DFT results

[r²SCAN] Au₂GeSb (#59): Re εr at 633 nm wavelength = -20, ε2 at 633 nm = 21
[r²SCAN] CaNi₄GeP₂ (#123): Re εr at 633 nm wavelength = -1.7, ε2 at 633 nm = 13
[r²SCAN] Ta2VMo (Fm-3m): Re εr at 633 nm wavelength = 2.7, ε2 at 633 nm = 17
[r²SCAN] Pd (R-3m): Re εr at 633 nm wavelength = -15, ε2 at 633 nm = 20
[r²SCAN] ZrHg₃ (#221): Re εr at 633 nm wavelength = 0.38, ε2 at 633 nm = 25
[r²SCAN] HfZr₁₂Al₃ (#123): Re εr at 633 nm wavelength = -3.2, ε2 at 633 nm = 22
[r²SCAN] La₃Cu₂Zn₃ (#63): Re εr at 633 nm wavelength = -8.4, ε2 at 633 nm = 19
[r²SCAN] TaGa2 (I41/amd): Re εr at 633 nm wavelength = 3.8, ε2 at 633 nm = 28